Simulation summary

When a surface Ru atom (bonded to 9 Ru, and to Cl of the adsorbate; level with the adsorbate-free surface's top heavy atom; one of 2 alike) beside intact adsorbed SiMeCl3 on clean Ru(0001) (coverage 0.99 per nm²) is calculated with r²SCAN on r²SCAN+rVV10 geometries (remark: at best metastable, as a reacted form is lower), the Ru Bader charge (ground state) is 0.01 e and the Bader charge on core-ionised Ru, counting the hole's positive charge is -0.25 e. We ran r²SCAN on r²SCAN+rVV10 geometries on a Ru atom (in a molecule with no bond to the surface; bonded to 10 C) of intact adsorbed Ru(EtCp)2 on hydroxylated alpha-phase Al<sub>2</sub>O<sub>3</sub> (0001) with 15.3 × 10¹⁴ bridging OH groups per cm² (coverage 0.73 per nm²) and found that its Ru Bader charge (ground state) is 0.55 e, its Bader charge on core-ionised Ru, counting the hole's positive charge is 0.35 e and its gain in QTAIM electron population of the adsorbate due to the core hole (exaggerates the charge transfer) is 0.07. We ran r2SCAN meta-GGA on Ru<sub>i</sub> diffusion in Ta<sub>4</sub>N<sub>5</sub> (I4/m, No. 87) and found that its QTAIM (Bader) net atomic charge of Ru at the saddle point is 0.15 e, its magnetic moment of Ru at the transition state is 0 μB, its saddle-point relaxation volume is 17.0 Å3 and its nearest ruthenium-nitrogen distance at the transition state is 1.92 Å. We ran r²SCAN on r²SCAN+rVV10 geometries on a Ru atom (in O2Ru; bonded to 2 O, and to 3 Si of the surface) of reacted RuO4 (split into ORu (on Si) and 3 × O (on Si)) on NH<sub>2</sub>/H-terminated Si(100)-(2×1) (one of each per dimer, all NH<sub>2</sub> on the same side of the dimer row) (coverage 0.85 per nm²) (remark: other products may be lower; less sure, as electrons probably drifted into a level that the hole pulls down) and found that its Bader charge on core-ionised Ru, counting the hole's positive charge is -0.34 e and its gain in QTAIM electron population of the adsorbate due to the core hole (exaggerates the charge transfer) is 1.03.